Simulation summary

Formula, Symmetry, System, Method, Result, experimental value
1T-IrTe2, -, -, r2SCAN+rVV10, mass density 10.17 g/cm^3; E_compound − E_competing phases 37 meV per atom; atomization energy per atom 4.51 eV/atom; N(EF) 0.57 per eV per atom, density = 10.3 g/cm³ (X-ray density)
Ag2SnTe2S, Cmc21, -, HSE06, calculated direct band gap 0.66 eV, -
Zr16Co2As17, R-3m, -, r2SCAN, ΔHf -1.2 eV/atom, -
Ni6GeP2(21-31) slab, P-62m, no spin, r2SCAN, γ_surf 1.4 J/m^2, -
TaWPt2, P4/mmm, (221) surface, r2SCAN, electron work function 4.9 eV, -
Cu3VO4, C2/c, "(11-2) surface, on: cation", r2SCAN+U, "E_ads (CO, metal/metalloid ion site) -1.21 eV; E_ads (H2O, metal/metalloid ion site) -0.92 eV; CO adsorption energy minus H2O adsorption energy on a metal/metalloid cation -0.29 eV", -
Ir3In6Te, Fmm2, (100) surface, r2SCAN, γ_surf 1.0 J/m^2, -
MgTiN2, P4/nmm, -, r2SCAN, net magnetization 0.0 μ_B/atom, -
KTlCS3, Cc, (11-2) surface, r2SCAN+rVV10, γ_surf 0.3 J/m^2, -
Lu8Al7SbO24, P-1, -, r2SCAN, V/N 10 Å³/atom, -
SnTe2, Pa-3, (100) surface, r2SCAN, IP 4.4 eV, -
cubic Ag3PO4, -, -, HSE06, calculated direct band gap 1.91 eV, -
LiVP, P4/nmm, -, r2SCAN, mass density 3.31 g/cm^3; E_compound − E_competing phases 78 meV per atom; atomization energy per atom 4.00 eV/atom; N(EF) 0.04 per eV per atom, -
GeB31P32H, R3m, no spin, r2SCAN+rVV10, V/N 12 Å³/atom, -
Na4CaPbIn2SeS7, Pm, -, HSE06, calculated direct band gap 0.80 eV; calculated band gap in the presence of spin-orbit coupling 0.54 eV, -
La2SeS2, Pnma, -, r2SCAN, shear modulus of elasticity 35 GPa; elastic modulus (E) 90 GPa, -
LaAuSb, P63/mmc, -, r2SCAN, net magnetization 0.0 μ_B/atom, -
MgAl2GeO6, R3, -, r2SCAN, ΔHf -2.8 eV/atom, -
Ba6Mg2MnHfMo2O18, Immm, -, r2SCAN, ΔHf -2.9 eV/atom, -
VMoC2, P63/mmc, -, r2SCAN, net magnetization 0.3 μ_B/atom, -
ThPt12, I4/mmm, (110) surface, PBEsol, γ_surf 1.6 J/m^2, -
Cs3ZnBr5, I4/mcm, -, r2SCAN, V/N 40 Å³/atom, -
AgAl5Se4S4, F-43m, -, HSE06, calculated direct band gap 2.63 eV; mass density 4.04 g/cm^3, -
Sc5Se6S2(100) slab, P21, -, r2SCAN, γ_surf 0.4 J/m^2, -